Cu2AgPd in P4/mmm, -0.75% (001) biaxial strain
functional: GGA-PBEsol
unit cell dimension a: 3.904 angstrom
c lattice constant: 3.530 angstrom
density ρ: 10.54 g/cm^3
mean nearest-neighbor separation: 2.632 angstrom
d_min(Cu–first shell): 2.632 angstrom
maximum distance from Cu to its first-shell neighbors: 2.761 angstrom

LaPb2TaO6 in R-3, +1.2% shear strain between [11-20] and [0001]
functional: WC
calculated E_gap: 2.68 eV